DFT results

At the r2SCAN+rVV10 level, the band of the Si-O stretch of O bonded to Hf and Si (mixed with the Hf-O stretch of O bonded to Hf and Si; one mode per cell) at the reacting site after the step O-HfCl3* + tBuOH → O-HfCl2(OtBu)* + HCl (earlier: HfCl4 binds at O-H and loses Cl as HCl) on α-cristobalite SiO2(101) with 4.9 single silanols per nm² (1.6 nm² cell) (remark: such values missed their lab check in r2SCAN+rVV10; the product may have lower forms) shows a ν̃_harm of 1036 1/cm.